DFT results

Zr6BAs2 in P-62m, #189 was studied in DFT-r2SCAN, where its occupation n_4d per Zr atom equals 3.1, its Zr 4d-band center vs. E_F (occupied states) equals -1.87 eV, its occupation n_2p per B atom equals 2.6, its B 2p-band center vs. E_F (occupied states) equals -2.31 eV, its occupation n_4s per As atom equals 1.5 and its As 4s-band center vs. E_F (occupied states) equals -11.78 eV.

Pt2InBi2 in P2_1/m, #11 was studied in DFT-r2SCAN, where its occupation n_6s per Bi atom equals 1.8, its Bi 6s-band center vs. E_F (occupied states) equals -10.98 eV, its occupation n_6p per Bi atom equals 3.1 and its Bi 6p-band center vs. E_F (occupied states) equals -3.06 eV.

Ag3IF2 in C2/m, #12 was studied in DFT-r2SCAN, where its occupation n_4d per Ag atom equals 9.9, its mean energy of the filled silver 4d states measured from the valence band edge equals -2.09 eV, its occupation n_5p per I atom equals 5.3, its mean energy of the filled iodine 5p states measured from the valence band edge equals -2.61 eV, its occupation n_2p per F atom equals 5.7 and its mean energy of the filled fluorine 2p states measured from the valence band edge equals -3.62 eV.

Cs2Li2PaS4 in C2/m, #12 was studied in r2SCAN+rVV10, where its occupation n_5p per Cs atom equals 5.9, its mean energy of the filled cesium 5p states measured from the valence band edge equals -9.81 eV, its occupation n_6d per Pa atom equals 2.4, its occupation n_5f per Pa atom equals 1.8, its mean energy of the filled protactinium 5f states measured from the valence band edge equals -1.22 eV and its occupation n_3p per S atom equals 4.9.